Q: What does DFT (r2SCAN) give for BaCu<sub>2</sub>GeSe<sub>2</sub>S<sub>2</sub> [P3<sub>1</sub>21] (elements: metals) (remark: another defect is cheaper)?
A: The minimum site-exchange energy of two unlike atoms is 2.23 eV.